{"compound": "(010) Ag1 In1 Mg1 Se3 surface", "space_group": "Cm, monoclinic", "system": "Ag1 In1 Mg1 Se3 termination above Ag1 In1 Mg1 Se3, from the bulk band edges", "method": "r2SCAN+rVV10", "ionisation energy [eV]": 5.47}
{"compound": "(102) Br5 K1 Sn2 surface", "space_group": "I4/mcm, tetragonal", "system": "Sn termination above Br, from the bulk band edges", "method": "HSE06", "ionisation energy [eV]": 6.37}
{"compound": "(001) Mg2 S4 Se1 Zn3 surface", "space_group": "I-4m2, tetragonal", "system": "a half-occupied layer of Zn termination above S, Zn, S and Mg, from the bulk band edges", "method": "HSE06", "ionisation energy [eV]": 6.61}
{"compound": "(100) C14H9CuNO5 surface", "space_group": "P2_1, monoclinic", "system": "H (out of C3H3) termination above H (out of CH), 2 C (out of C3H2), H, CH2 (out of C3H2), N, C, C (out of CH), C3H2 (out of C3H3) and C, from the bulk band edges", "method": "HSE06", "ionisation energy [eV]": 5.43}
{"compound": "ZrP2S6", "space_group": "P42/m", "system": "(100) surface, ending in P over 2 S, from the bulk band edges", "method": "HSE06", "ionisation energy [eV]": 6.68}
{"compound": "C14H28CoN2O12", "space_group": "P-1", "system": "(101) surface, ending in H (out of 3 H) over H (out of C2H), O (out of C2O), H3O2 (out of H5NO2) and HO, from the bulk band edges", "method": "HSE06", "ionisation energy [eV]": 6.77}
{"compound": "(10-14) As2 S1 Se2 surface", "space_group": "R-3m, rhombohedral", "system": "As termination above Se, from the bulk band edges", "method": "r2SCAN+rVV10", "ionisation energy [eV]": 5.06}
{"compound": "α-CsHF2", "space_group": "I4/mcm", "system": "(100) surface, ending in F over CsH, from the bulk band edges", "method": "HSE06", "ionisation energy [eV]": 8.95}
{"compound": "(001) β-K2CrO4 surface", "system": "K termination above 2 O, from the bulk band edges", "method": "r2SCAN", "ionisation energy [eV]": 5.81}
{"compound": "NdFeO3", "space_group": "Pnma", "system": "(100) surface, ending in 2 O over Nd, from the bulk band edges", "method": "HSE06", "remark": "4f levels left out", "ionisation energy [eV]": 6.77}
{"compound": "(331) Rh1 Sn1 Ta1 surface", "space_group": "F-43m, cubic", "system": "a half-occupied layer of Ta termination above Rh, from the bulk band edges", "method": "HSE06", "ionisation energy [eV]": 5.35}
{"compound": "(001) ordered ZnTe0.5Se0.5 surface", "space_group": "P-4m2, tetragonal", "system": "a half-occupied layer of Zn termination above Te, from the bulk band edges", "method": "r2SCAN+rVV10", "ionisation energy [eV]": 5.21}
{"compound": "sulvanite (Cu3VS4)", "system": "(100) surface, a half-occupied layer of Cu termination above 2 S, from the bulk band edges", "method": "r2SCAN", "ionisation energy [eV]": 4.53}
{"compound": "(001) Bi1 Li1 Sr1 surface", "space_group": "Pnma, orthorhombic", "system": "Li termination above Bi, from the bulk band edges", "method": "r2SCAN+rVV10", "ionisation energy [eV]": 2.82}
{"compound": "(021) O5 S1 Ti1 surface", "space_group": "C2/c, monoclinic", "system": "O (out of TiO) termination above a half-occupied layer of O, S (out of O2S), 2 O, O, Ti, O, a half-occupied layer of O and S, from the bulk band edges", "method": "r2SCAN", "ionisation energy [eV]": 10.20}
{"compound": "(011) K1 Sb2 Se4 surface", "space_group": "P-1, triclinic", "system": "Se termination above Se and K, from the bulk band edges", "method": "r2SCAN+rVV10", "ionisation energy [eV]": 4.71}